Task: estimate the detailed balance with unit sticking on rev-vdW-DF2 result for CF$_4$_ads on ruthenium (0001) (remark: this method missed its lab check on binding energies).
Answer: desorption rate constant at 200 °C, log10(k/s⁻¹) 13.5, desorption rate constant at 300 °C, log10(k/s⁻¹) 13.6 and desorption rate constant at 400 °C, log10(k/s⁻¹) 13.6

Q: What does detailed balance with unit sticking on rev-vdW-DF2 give for N2H4 adsorbed on Rh(111) (remark: this method missed its lab check on binding energies)?
A: The desorption rate constant at 200 °C, log10(k/s⁻¹) is 1.1, the desorption rate constant at 300 °C, log10(k/s⁻¹) is 3.8 and the desorption rate constant at 400 °C, log10(k/s⁻¹) is 5.7.